Computed values

Formula & experiment & Theory & Remark & Result \\
\hline
CrB-type TaB(010)/orthorhombic InGaN$_2$(010) [wurtzite (10-10)] junction & - & r²SCAN+rVV10 & this method failed a lab check: work of separation & work of separation per unit area 3.68 J/m² \\
RhSi on Si(111) & RhSi on Si: Schottky barrier for electrons 0.69 eV ((100) face, n-type), Schottky barrier for holes 0.34 eV (p-type) & r²SCAN with HSE06 band edges & this method failed its lab check & φ$_{Bn}$ 0.59 eV; φ$_{Bp}$ 0.53 eV \\
trigonal Nd$_2$O$_2$Se(0001)/cubic SnTe(111) junction & - & r²SCAN+rVV10 & - & work of separation per unit area 0.31 J/m²; closest atomic contact across the interface 2.30 angstrom; interface dipole potential step ΔV -0.56 eV \\
cubic BaO(100)/TiO$_2$(112) [I4$_1$/amd] junction & - & r²SCAN+rVV10 & - & work of separation per unit area 0.63 J/m²; closest atomic contact across the interface 2.79 angstrom; interface dipole potential step ΔV -1.91 eV \\